First-principles data

Compound; Space group; System; Theory; Remark; Result
HfZrO₄ (hafnium zirconium oxide); Pc; (Hᵢ–W_Hf) defect complex, atomically ordered alloy, global-minimum geometry for each charge state q; DD-r2SCAN; "the supercell may bias an open shell's anisotropy; not checked against measurements"; "formation energy sensitivity to equibiaxial tensile strain in the (001) plane for the defect with charge 0, ∂E_form/∂ε 0 meV/%; dE_f/dε (uniaxial stress ∥ [100], tensile ε > 0, q = 0) 14 meV/%"
InGaZnO₄ (indium gallium zinc oxide); P2/m; vanadium-for-Ga substitution, cation-ordered structure, lowest-energy configuration for each charge state; DD-r2SCAN; "the supercell may bias an open shell's anisotropy; not checked against measurements"; "strain derivative of the defect formation energy, dE_f/dε, for biaxial tension in the (001) plane, q = +1, EF at the VBM 78 meV/%; strain derivative of the defect formation energy under uniaxial tension along [100], charge state +1, Fermi level at the VBM 12 meV/%"